Simulation summary

## the gas-phase dissociative ionization e⁻ + InMe2(AsH3) → InMe2⁺ + AsH3 + 2 e⁻
B2GP-PLYP-D3(BJ)//ωB97X-D3(BJ) results
remark: not checked against measurements
thermochemical threshold energy at 0 K: 6.01 eV

## the gas-phase dissociative electron attachment e⁻ + Fe(C2H4)(CO)4 → Fe(CO)4⁻ + C2H4
r2SCAN-D4//ωB97X-D3(BJ) results
remark: not checked against measurements; the double hybrid and the other functionals disagree
thermochemical threshold energy at 0 K: -1.20 eV

## gas-phase DEA reaction MoOCl$_2$ + e⁻ → MoOCl⁻ + Cl
B2GP-PLYP-D3(BJ)//ωB97X-D3(BJ) results
remark: not checked against measurements; a ground state's spin is unsure
thermochemical threshold energy at 0 K: 2.99 eV

## the gas-phase dissociative electron attachment e⁻ + WF5(OtBu) → WF4(OtBu)⁻ + F
ωB97M-V//ωB97X-D3(BJ) results
remark: not checked against measurements
thermochemical threshold energy at 0 K: 3.16 eV

## gas-phase dissociative ionization e⁻ + TiCl3(OiPr) → TiCl2(OiPr) + Cl⁺ + 2 e⁻
PBE0-D3(BJ)//ωB97X-D3(BJ) results
remark: not checked against measurements
thermochemical threshold energy at 0 K: 16.95 eV

## gas-phase dissociative ionization e⁻ + W(vinyl)Cl5 → WCl5⁺ + C2H3 + 2 e⁻
ωB97M-V//ωB97X-D3(BJ) results
remark: not checked against measurements
thermochemical threshold energy at 0 K: 10.05 eV

## e + SiF(NH$_3$) → F + Si(NH$_3$)+ + 2e (dissociative ionization, gas phase)
CCSD(T)//ωB97X-D3(BJ) results
remark: not checked against measurements
thermochemical threshold energy at 0 K: 12.30 eV

## ionizing collision of an electron with a free BFI molecule producing BF + I⁺ + 2e
PBE0-D3(BJ)//ωB97X-D3(BJ) results
remark: not checked against measurements
thermochemical threshold energy at 0 K: 11.98 eV

## gas-phase ion-pair formation e⁻ + Si(OMe)3(O2CH) → Si(OMe)2(O2CH)⁺ + OCH3⁻ + e⁻
ωB97M-V//ωB97X-D3(BJ) results
remark: not checked against measurements
thermochemical threshold energy at 0 K: 9.44 eV

## gas-phase dissociative ionization e⁻ + SiF4(NMe3) → SiF4⁺ + NMe3 + 2 e⁻
B2GP-PLYP-D3(BJ)//ωB97X-D3(BJ) results
remark: not checked against measurements
thermochemical threshold energy at 0 K: 15.86 eV

## the gas-phase dissociative electron attachment e⁻ + WI6 → WI5⁻ + I
PBE0-D3(BJ)//ωB97X-D3(BJ) results
remark: not checked against measurements; the neutral has a lower form
thermochemical threshold energy at 0 K: -2.79 eV

## gas-phase dissociative ionization e⁻ + C5Me5H → C10H15 (SMILES [CH2]C1=C(C)C(C)C(C)=C1C) + H⁺ + 2 e⁻, parent molecule: pentamethylcyclopentadiene
B2GP-PLYP-D3(BJ)//ωB97X-D3(BJ) results
remark: this method's mean absolute error is over its lab check's limit
thermochemical threshold energy at 0 K: 17.19 eV